Simulation summary

Calculations on a Ga substitutional paired with a Sn substitutional (Ga<sub>Si</sub>–Sn<sub>Si</sub>) in diamond cubic Si (spin magnetic moments of 0 and 1 μB in charge states +1 and 0, respectively) with DFT-HSE06 (remark: one charge would lose its carrier to a band) yield a mass-weighted displacement ΔQ between the charge states (+1/0) of 1.19 amu^½ Å and a largest displacement of an atom between the charge states (+1/0) of 0.07 Å.
Calculations on a Na substitutional on Ga (Na<sub>Ga</sub>) in monoclinic Ga<sub>2</sub>O<sub>3</sub> (6-fold O-coordinated Ga site, mean distance 2.00 Å, total magnetic moment 0 μB for q = 0 and 1 μB for q = -1) with DFT-r2SCAN (remark: the spin is unsure) yield a mass-weighted displacement ΔQ between the charge states (0/-1) of 5.92 amu^½ Å and a largest displacement of an atom between the charge states (0/-1) of 0.81 Å.
Calculations on the N interstitial (N<sub>i</sub>) in alpha-Al<sub>2</sub>O<sub>3</sub> (R-3c, #167) (spin magnetic moments of 2 and 1 μB in charge states +1 and 0, respectively) with DD-r²SCAN (remark: the same atoms are lower as another defect) yield a mass-weighted displacement ΔQ between the charge states (+1/0) of 4.96 amu^½ Å and a largest displacement of an atom between the charge states (+1/0) of 0.79 Å.
With DFT-r2SCAN, we obtain for an Al substitutional on Ga paired with the F interstitial (Al<sub>Ga</sub>–F<sub>i</sub>) in InGaZnO<sub>4</sub> (P2/m, #10) (cation-ordered cell, M = 3 μB at charge +2, M = 2 μB at charge +1) (remark: the same atoms are lower as another defect; one charge would lose its carrier to a band; depends on the cell's size) a mass-weighted displacement ΔQ between the charge states (+2/+1) of 0.82 amu^½ Å and a largest displacement of an atom between the charge states (+2/+1) of 0.06 Å.
With DD-r²SCAN, we obtain for the Ta interstitial (Ta<sub>i</sub>) in β-Si<sub>3</sub>N<sub>4</sub> (spin-polarized, total moment 0 μB at charge state -1 and 1 μB at charge state -2, not the lowest-energy structure but a metastable one at charge state -1) (remark: one charge is never the lowest (negative U); a lower electronic state was found; the same atoms are lower as another defect) a mass-weighted displacement ΔQ between the charge states (-1/-2) of 1.27 amu^½ Å and a largest displacement of an atom between the charge states (-1/-2) of 0.08 Å.
With DFT-HSE06, we obtain for an O vacancy near the interface of Al<sub>2</sub>O<sub>3</sub>/SiO<sub>2</sub> on the Si(001) substrate (depth 2.6 Å in a-SiO<sub>2</sub> from interface 4, the lower face of Si(001), with 2 Si nearest neighbours) (remark: one site in one model; one charge is only metastable; the defect moves or rebonds away from this site; this method missed its lab check; includes rebonding) a mass-weighted displacement ΔQ between the charge states (+1/0) of 13.9 amu^½ Å.
Calculations on a Cr substitutional on Al (Cr<sub>Al</sub>) in B3 AlAs (spin magnetic moments of 2 and 3 μB in charge states +1 and 0, respectively) with DFT-HSE06 (remark: may be a broken-symmetry spin state) yield a mass-weighted displacement ΔQ between the charge states (+1/0) of 2.51 amu^½ Å and a largest displacement of an atom between the charge states (+1/0) of 0.13 Å.
With DFT-r2SCAN, we obtain for a N substitutional on O paired with an O vacancy (N<sub>O</sub>–V<sub>O</sub>) in monoclinic HfO<sub>2</sub> (P2<sub>1</sub>/c, #14) (on O bonded to 4 Hf at 2.20 Å on average and O bonded to 3 Hf at 2.08 Å on average, magnetization 1 μB per cell at charge 0 and 0 μB per cell at charge -1, not the lowest-energy form at charge -1) a mass-weighted displacement ΔQ between the charge states (0/-1) of 3.19 amu^½ Å and a largest displacement of an atom between the charge states (0/-1) of 0.15 Å.